At the HSE06@PBE level, CaMgF4 (Cmmm) (+3.6% uniaxial strain along [100], other dimensions held) shows a calculated direct gap Eg,dir of 8.685 eV.

At the LDA level, trigonal ScB2N3 (P3m1) (at the lattice parameters of AlB2N3) shows a calculated energy gap of 1.36 eV.

According to LAK, monoclinic SnPtS2Se2 (Pm) has a calculated energy gap of 0.63 eV.

At the PBE level, Ni21Pb2C6 (Fm-3m) shows a magnetization M of 0.00 μB per atom.